Simulation summary

| compound | symmetry | system | method | remark | result |
|---|---|---|---|---|---|
| Ca3Al2Si3S12 | Ia-3d, cubic | - | HSE06 | - | position of the strongest Raman peak (HSE06) 417 cm-1; absolute Raman efficiency of the dominant line above 50 cm⁻¹ at the HSE06 level 335.7 10⁻⁹ per cm and steradian; HSE06 Raman efficiency summed over all non-longitudinal modes above 50 cm⁻¹ 968.8 10⁻⁹ per cm and steradian; area of the most intense Raman band as a percentage of the total spectral area (HSE06) 35 %; highest zone-centre vibrational wavenumber from HSE06, excluding the LO shift 551 cm-1 |
| Cu4Au3 | Immm | - | r2SCAN | - | ΔEf 0.0 eV/atom |
| CuNiF6 | P-1, triclinic | - | r2SCAN+U | - | computed direct gap Eg^dir 0.63 eV |
| TbBiO3 | R3c | (11-23) surface | r2SCAN | - | surface energy γ 1.1 J/m² |
| Co4Cr2O9 | Pbcn, orthorhombic | - | r2SCAN | - | total magnetic moment per atom 0.0 μ_B/atom |
| cubic CsLiMoO4 | - | - | r2SCAN, static, by perturbation theory | - | static SHG d_max (parallel polarizations) 1.57 pm/V; powder average of the second-order non-linear coefficient d at zero frequency 1.15 pm/V |
| InTaWAsSe2 | P3m1, trigonal | - | r2SCAN+rVV10 | with spin-orbit coupling | ΔE vs. competing phases 132 meV atom⁻¹ |
| NiBe | Pm-3m | - | r2SCAN | - | incompressibility 199 GPa |
| MgZn4O5 | P3m1 | - | TASK | - | computed energy difference ΔEg between the smallest direct and fundamental band gaps in TASK 0.00 eV |
| AlSiTe3 | R-3 | - | G0W0 from r2SCAN (with r2SCAN's spin-orbit coupling added) | - | computed Eg^dir (G0W0+SOC) 1.84 eV; computed G0W0+SOC direct–fundamental gap difference 0.00 eV |
| ZrSnSe3 | R-3, rhombohedral | - | r2SCAN+rVV10 | - | smallest principal value of the conduction-band effective mass tensor 0.45 mₑ; heaviest principal electron mass 0.91 mₑ; interband spacing to the next-higher band at the electron band edge 0.53 eV; minimum energy separation to the next conduction band for states near the CBM 0.17 eV; abs(Ec↑ − Ec↓) 0.00 eV; effective hole mass mh* along the direction of smallest mass 0.42 mₑ |
| Ta3WN4 | P-6m2, hexagonal | - | r2SCAN, with independent particles | - | thin-film extinction coefficient (k) at λ = 193 nm 1.87; refractive index n of the film at 193 nm 2.72; thickness giving an optical density (OD) of 3 at a wavelength of 193 nm 54 nm |
| CaY4ReIr2AlH24 | R3m | (10-17) surface | r2SCAN | may be polar | surface energy γ 0.8 J/m² |
| ZnAl2SnN4 | P-42m | - | r2SCAN | - | rigidity modulus 98 GPa; elastic modulus 249 GPa |
| CoAlB4 | Cmmm, orthorhombic | - | r2SCAN | the magnetic order is undecided | largest local moment 0.35 μ_B; saturation magnetization 0.00 T; magnitude of the spin polarisation of the Fermi-level density of states 0.00 %; energy change from FM to the most stable non-FM ordering -3 meV per magnetic atom |
| BaCaSn | Pnma, orthorhombic | - | HSE06 | - | ΔEf -0.8 eV/atom |
| ordered Hg0.8Zn0.2Br2 | R-3m, rhombohedral | wavelength: 355, thickness: 2000, diameter: 50, bias: 3, gap: HSE06, bands: semilocal, shift: 0.22 | AMSET (on r2SCAN's bands) | with an input set by hand | μe in the photodiode 27.8 cm² V⁻¹ s⁻¹; mobility μp of holes in the photodiode material 4.4 cm² V⁻¹ s⁻¹ |
| Ba4Au3Sn20 | R3m | - | r2SCAN | - | ΔEf -0.4 eV/atom |
| Bi25FeO39 | P1 | (101) surface | r2SCAN+U | - | surface energy γ 0.6 J/m² |
| Fe11Co12B6 | Fm-3m, cubic | - | r2SCAN | - | computed energy band gap 0.0 eV |
| Cs7Li4TlTa4O16 | P1, triclinic | - | r2SCANh | - | high-frequency relative permittivity 2.89; minimum optical phonon frequency at q = 0 17 cm-1; highest phonon frequency at Γ with the non-analytical term correction 887 cm-1 |
| V7SbO20 | P1, triclinic | - | r2SCAN, of the electrons alone, at long wavelengths | - | optical birefringence 0.277; index of refraction (n) 2.359 |
| Rb4Zn9Sb14 | C2/c | - | HSE06 | - | ρ_calc 5.35 g cm⁻³ |
| YRhB2O6 | C2/c, monoclinic | - | r2SCAN | - | ρ_calc 5.59 g cm⁻³; ΔE vs. competing phases 63 meV atom⁻¹; cohesive energy (E_coh) 6.40 eV/atom |